Computed values

Task: estimate the DFT (r2SCAN) result for TaWMo2Si8 (Pmmm) (biaxially strained by -0.75% in the (100) plane).
Answer: lattice constant a 3.234 Å, lattice constant b 6.406 Å, lattice constant c 7.844 Å, density 7.986 g/cm³, mean distance to the nearest neighbour 2.597 Å and shortest distance from Si to its first shell of neighbours 2.558 Å